Computed values

Within the learned potential PET-OMat (on structures that it relaxed and DFT didn't), LiMnPO4 (space group Pna21) (ion: Li, by: vacancy) is found to have an E$_m$ for Li vacancy migration (ML potential) of 0.51 eV and a Li vacancy migration barrier for 3D diffusion (machine-learning potential) of 0.90 eV.